Compound & System & Functional & Remark & Result \\
\hline
a-GaZnO (Ga:Zn = 1:1) & O atom (bonded to 3 Ga at 1.83 to 1.92 Å), defect-free, quenched sample 8 & r²SCAN with semicore states & such values missed their lab check; a learned potential made the glass & quadrupole coupling C_Q of ¹⁷O 5.17 MHz \\
amorphous Ga-Zn oxide (Ga:Zn = 2:1) & O atom (bonded to 3 Ga; 3.56 Å from the defect) at an O vacancy (charge +2; the missing O was bonded to 2 Ga and 1 Zn; nearest metals Zn at 1.9 Å, Ga at 1.9 Å, Ga at 3.0 Å, Zn at 3.3 Å and Ga at 3.5 Å) & r2SCAN & such values missed their lab check; a learned potential made the glass & quadrupole coupling C_Q of ¹⁷O 5.50 MHz; field-gradient asymmetry η 0.40 \\
amorphous InGaZnO_x (In/Ga/Zn molar ratio 2/1/3) & O atom (bonded to 2 In, 1 Ga and 2 Zn at 1.89 to 2.50 Å), defect-free, quenched sample 5 & r²SCAN with semicore states & such values missed their lab check; a learned potential made the glass & quadrupole coupling C_Q of ¹⁷O 0.90 MHz \\
a-InGaO (In:Ga = 1:2) & O atom (bonded to 1 In and 3 Ga; 3.56 Å from the defect) at an O vacancy holding one H (charge -1; as H on metal; the missing O was bonded to 3 In and 1 Ga; nearest metals Ga at 1.8 Å, In at 2.2 Å, In at 2.4 Å, In at 2.7 Å and Ga at 2.8 Å) & HSE06 on r²SCAN geometries & such values missed their lab check; a learned potential made the glass; metals trap two of the electrons, and in HSE06 such forms are almost never as stable as charge +1; includes a lasting rearrangement of the glass & quadrupole coupling C_Q of ¹⁷O -3.15 MHz \\
a-GaZnO (Ga:Zn = 1:2) & O atom (of a hydroxyl; neighbours Ga at 1.89 Å (which has 4 O), Zn at 2.03 Å (4 O); H at 0.999 Å; 1.0 Å from the defect) at interstitial H (charge +1; as a hydroxyl; nearest metals Ga at 2.4 Å, Zn at 2.4 Å, Zn at 2.5 Å, Zn at 2.9 Å and Zn at 3.0 Å) & HSE06 on r²SCAN geometries & such values missed their lab check; a learned potential made the glass; includes a lasting rearrangement of the glass & quadrupole coupling C_Q of ¹⁷O 6.76 MHz; field-gradient asymmetry η 0.45 \\
a-InGaO (In:Ga = 2:1) & O atom (bonded to 2 In and 1 Ga; 3.46 Å from the defect) at interstitial H (charge -1; as a hydroxyl; nearest metals Ga at 2.5 Å, In at 2.5 Å, In at 2.9 Å, In at 2.9 Å and Ga at 2.9 Å) & LAK on r²SCAN geometries & such values missed their lab check; a learned potential made the glass; metals trap two of the electrons, and in HSE06 such forms are almost never as stable as charge +1; includes a lasting rearrangement of the glass & quadrupole coupling C_Q of ¹⁷O 3.46 MHz \\
amorphous InGaZnO_x (In/Ga/Zn molar ratio 5/1/3) & O atom (bonded to 1 Ga and 3 Zn; 2.02 Å from the defect) at an O vacancy (charge +2; the missing O was bonded to 2 In and 2 Zn; nearest metals Zn at 1.8 Å, Zn at 2.0 Å, In at 2.4 Å, In at 2.4 Å and Ga at 3.1 Å) & r2SCAN & such values missed their lab check; a learned potential made the glass; includes a lasting rearrangement of the glass & quadrupole coupling C_Q of ¹⁷O -2.70 MHz; field-gradient asymmetry η 0.59 \\
a-InGaO (In:Ga = 1:1) & O atom (bonded to 1 In and 2 Ga; 3.75 Å from the defect) at an O vacancy (charge +2; the missing O was bonded to 3 In; nearest metals In at 2.7 Å, In at 2.7 Å, Ga at 2.8 Å, In at 2.9 Å and In at 3.2 Å) & HSE06 on r²SCAN geometries & such values missed their lab check; a learned potential made the glass & quadrupole coupling C_Q of ¹⁷O 6.33 MHz \\
amorphous InGaZnO_x (In/Ga/Zn molar ratio 1/4/1) & O atom (bonded to 1 In, 2 Ga and 1 Zn at 1.85 to 2.21 Å), defect-free, quenched sample 5 & r²SCAN with semicore states & such values missed their lab check; a learned potential made the glass & quadrupole coupling C_Q of ¹⁷O 2.68 MHz \\
amorphous InGaZnO_x (In/Ga/Zn molar ratio 4/1/1) & O atom (bonded to 2 In, 1 Ga and 1 Zn; to 1 In, 1 Ga and 1 Zn without the defect; 3.96 Å from the defect) at interstitial H (charge +1; as a hydroxyl; nearest metals Ga at 2.3 Å, Ga at 2.6 Å, In at 2.7 Å, Zn at 3.2 Å and In at 3.2 Å) & r2SCAN & such values missed their lab check; a learned potential made the glass & quadrupole coupling C_Q of ¹⁷O 3.68 MHz; field-gradient asymmetry η 0.28 \\
a-GaZnO (Ga:Zn = 1:5) & O atom (bonded to 1 Ga and 3 Zn at 1.86 to 2.14 Å), defect-free, quenched sample 6 & r²SCAN with semicore states & such values missed their lab check; a learned potential made the glass & quadrupole coupling C_Q of ¹⁷O -1.61 MHz \\
a-InGaZnO$_4$ (cooling rate 3 K/ps) & O atom (bonded to 1 In, 1 Ga and 1 Zn; to 2 In, 1 Ga and 1 Zn without the defect; 2.44 Å from the defect) at an O vacancy (charge +2; the missing O was bonded to 1 Ga and 2 Zn; nearest metals Zn at 2.1 Å, Ga at 2.1 Å, Zn at 2.9 Å, In at 2.9 Å and Ga at 3.1 Å) & LAK on r²SCAN geometries & such values missed their lab check; a learned potential made the glass; includes a lasting rearrangement of the glass & quadrupole coupling C_Q of ¹⁷O -3.89 MHz \\
a-InZnO (In:Zn = 1:5) & O atom (bonded to 1 In and 3 Zn; 3.60 Å from the defect) at interstitial H (charge +1; as a hydroxyl; nearest metals Zn at 2.2 Å, Zn at 2.3 Å, Zn at 2.5 Å, Zn at 2.8 Å and Zn at 2.9 Å) & LAK on r²SCAN geometries & such values missed their lab check; a learned potential made the glass & quadrupole coupling C_Q of ¹⁷O 1.47 MHz \\
amorphous In-Zn oxide (In:Zn = 2:1) & O atom (bonded to 3 In and 1 Zn; 2.64 Å from the defect) at an O vacancy holding two H (charge 0; as two H on metals; the missing O was bonded to 2 In and 2 Zn; nearest metals Zn at 2.1 Å, In at 2.3 Å, In at 2.5 Å, In at 3.0 Å and Zn at 3.3 Å) & HSE06 on r²SCAN geometries & such values missed their lab check; a learned potential made the glass; includes a lasting rearrangement of the glass & quadrupole coupling C_Q of ¹⁷O 3.72 MHz \\
amorphous InGaZnO_x (In/Ga/Zn molar ratio 2/3/1) & O atom (bonded to 1 In and 2 Ga at 1.84 to 2.13 Å), defect-free, quenched sample 5 & r²SCAN with semicore states & such values missed their lab check; a learned potential made the glass & quadrupole coupling C_Q of ¹⁷O 4.63 MHz \\
amorphous In-Ga-Zn oxide (In:Ga:Zn = 1:2:1) & O atom (bonded to 1 Ga and 2 Zn; 3.04 Å from the defect) at an O vacancy holding one H (charge +1; as H on metal; the missing O was bonded to 1 In and 2 Ga; nearest metals Ga at 1.7 Å, In at 2.7 Å, Ga at 2.9 Å, Ga at 3.0 Å and Zn at 3.1 Å) & HSE06 on r²SCAN geometries & such values missed their lab check; a learned potential made the glass & quadrupole coupling C_Q of ¹⁷O 5.18 MHz \\
amorphous In-Ga-Zn oxide (In:Ga:Zn = 1:1:4) & O atom (neighbours Ga at 1.91 Å (which has 4 O), Ga at 1.94 Å (4 O), Zn at 2.04 Å (4 O), In at 2.28 Å (5 O); 3.13 Å from the defect) at an O vacancy holding one H (charge +1; as H on metal; the missing O was bonded to 2 In and 2 Zn; nearest metals In at 1.9 Å, Zn at 2.0 Å, Zn at 2.2 Å, In at 3.0 Å and Ga at 3.0 Å) & HSE06 on r²SCAN geometries & such values missed their lab check; a learned potential made the glass & quadrupole coupling C_Q of ¹⁷O -2.72 MHz; field-gradient asymmetry η 0.66 \\
a-InZnO (In:Zn = 5:1) & O atom (bonded to 3 In; to 4 In without the defect; 2.61 Å from the defect) at an O vacancy holding one H (charge +1; as H on metal; the missing O was bonded to 3 In; nearest metals In at 1.9 Å, In at 2.0 Å, In at 2.1 Å, In at 3.6 Å and In at 3.7 Å) & HSE06 on r²SCAN geometries & such values missed their lab check; a learned potential made the glass & quadrupole coupling C_Q of ¹⁷O 4.43 MHz \\
amorphous In-Ga-Zn oxide (In:Ga:Zn = 3:2:1) & O atom (bonded to 2 In and 1 Ga; 2.79 Å from the defect) at an O vacancy holding two H (charge +2; as one H on metal and a hydroxyl; the missing O was bonded to 1 In, 1 Ga and 1 Zn; nearest metals Zn at 1.9 Å, Ga at 1.9 Å, In at 2.3 Å, Ga at 3.3 Å and In at 3.7 Å) & r2SCAN & such values missed their lab check; a learned potential made the glass & quadrupole coupling C_Q of ¹⁷O 5.03 MHz; field-gradient asymmetry η 0.45 \\
a-InZnO (In:Zn = 1:2) & O atom (bonded to 3 In and 1 Zn; 3.93 Å from the defect) at an O vacancy (charge 0; the missing O was bonded to 4 Zn; nearest metals Zn at 1.6 Å, Zn at 1.7 Å, Zn at 1.8 Å, Zn at 2.4 Å and Zn at 3.4 Å) & HSE06 on r²SCAN geometries & such values missed their lab check; a learned potential made the glass & quadrupole coupling C_Q of ¹⁷O -2.00 MHz \\
a-GaZnO (Ga:Zn = 5:1) & O atom (neighbours Ga at 1.87 Å (which has 5 O), Ga at 1.90 Å (3 O), Ga at 1.91 Å (3 O); 2.25 Å from the defect) at an O vacancy with one H 2.8 Å away (charge -1; as H on metal; the missing O was bonded to 3 Ga; the metals nearest to the vacant site are Ga at 1.5 Å, Ga at 1.6 Å, Ga at 2.3 Å, Ga at 2.9 Å and Ga at 3.1 Å) & HSE06 on r²SCAN geometries & such values missed their lab check; a learned potential made the glass; metals trap two of the electrons & quadrupole coupling C_Q of ¹⁷O 4.13 MHz; field-gradient asymmetry η 0.11 \\
amorphous InGaZnO_x (In/Ga/Zn molar ratio 5/1/6) & O atom (neighbours Zn at 1.98 Å (which has 3 O), Zn at 1.99 Å (4 O), Zn at 2.02 Å (4 O), In at 2.30 Å (6 O); 2.33 Å from the defect) at an O vacancy holding one H (charge +1; as H on metal; the missing O was bonded to 4 Zn; nearest metals Zn at 1.9 Å, Zn at 1.9 Å, Zn at 1.9 Å, Zn at 2.2 Å and Ga at 3.4 Å) & HSE06 on r²SCAN geometries & such values missed their lab check; a learned potential made the glass & quadrupole coupling C_Q of ¹⁷O -2.28 MHz; field-gradient asymmetry η 0.59 \\
a-InGaO (In:Ga = 1:5) & O atom (bonded to 3 Ga at 1.84 to 2.15 Å), defect-free, quenched sample 4 & r²SCAN with semicore states & such values missed their lab check; a learned potential made the glass & quadrupole coupling C_Q of ¹⁷O 5.57 MHz \\
a-InGaO (In:Ga = 3:1) & O atom (bonded to 1 In and 2 Ga at 1.86 to 2.24 Å), defect-free, quenched sample 6 & LAK on r²SCAN geometries & such values missed their lab check; a learned potential made the glass & quadrupole coupling C_Q of ¹⁷O 3.69 MHz \\